Calculated properties

Task: estimate the r2SCAN+U result for Li4Mo5O10 (P-1).
Answer: formation energy -2.06 eV per atom

Task: estimate the GGA-PBE result for orthorhombic MnRh (Pbcm).
Answer: formation energy -0.11 eV per atom

Task: estimate the r²SCAN result for orthorhombic LuCoSi₃ (Cmmm).
Answer: formation energy -0.59 eV per atom

Q: What does r2SCAN+rVV10 give for cubic Cs₂TcBr₆ (Fm-3m)?
A: The formation energy is -1.37 eV per atom.